First-principles data

Calculations on the reaction O-H* + O-GeBr3* → (O)2GeBr2* + HBr (later ligand exchange; following O-H* + GeBr4 → O-GeBr3* + HBr; the grafted Ge is bonded to one O of the surface) on SiO$_2$ (amorphous, OH coverage 4.1 nm⁻²) (slab area 1.45 nm² per cell) with r²SCAN+rVV10 (remark: one patch of a glass that a learned potential made; charges from the smooth valence density) yield a net Bader charge of the reacting Ge at the TS of 1.94 e and a net Bader charge of the reacting Br at the TS of -0.49 e. With DFT-r2SCAN, we obtain for a tungsten interstitial ($\mathrm{W_{i}}$) in monoclinic HfO$_2$ (spin magnetic moments of 1 and 0 μB in charge states +1 and 0, respectively) (remark: the spin is unsure) a mass-weighted atomic displacement between the relaxed +1 and 0 charge states of 2.75 amu^½ Å and a largest shift in atomic position between the relaxed +1 and 0 charge states of 0.15 angstrom.